compound; system; method; remark; result
a-SiO2 with a surface OH coverage of 4.1 per nm²; "tetrakis(tert-butoxo)hafnium adsorbed on a full inhibitor layer of butylphosphonic acid (bound by BuPO3H2 + OH* → PC4H10O3* + H2O; 3.4 per nm²), 1.45 nm² supercell"; r2SCAN+rVV10; "not checked against measurements; crowded by its periodic images; one patch of a glass that a learned potential made; the slab has a lower form"; molecular adsorption energy (negative if bound) -1.07 eV
reaction Ir(EtCp)(cod)* → Ir(cyclo[CCH2CH2CHCHCH2CH2CH])(EtCp)* + H* on Si-terminated IrSi(011) (axes b < a < c); cod: 1,5-cyclooctadiene; r2SCAN+rVV10//rev-vdW-DF2; "the same calculation in rev-vdW-DF2 missed its lab check; the barrier may be too low, as DFT didn't follow the whole path; the barrier may be far too high, as the path may not begin at the reactant's lowest pose"; "activation barrier from the adsorbed reactant 0.22 eV; energy of the transition state relative to the gas-phase reactant -1.43 eV"
Al2O3 (amorphous, 7.2 surface F per nm²); "surface Al atom (bonded to F and 4 O, and to Cl of the adsorbate; 1.8 Å below the adsorbate-free surface's top heavy atom) beside intact adsorbed SiH2Cl2, at a coverage of 0.90/nm²"; PBEsol ΔSCF on r2SCAN+rVV10 geometries; "its lab check passed, but had no case like this; one small patch, and a learned potential made the glass; the surface is metastable, as it has a lower form; its calibration, in a metal, may not carry over"; core-level Al 2p3/2 binding energy (from the vacuum level of the adsorbate-free surface, calibrated to one measured line) 81.56 eV
B-for-In substitution in a freestanding monolayer of InSe; -; HSE06; not checked against measurements; formation energy when neutral (from α-B and solid In) 2.00 eV